[vdW-DF2] MgZnCd5Te7 [Cm]: formation energy per atom = -0.51 eV per atom
[hybrid DFT (HSE06)] BaAg2Si2 [I4/mmm, no. 139], on the lattice of BaAg2Ge2: theoretical electronic band gap = 0.00 eV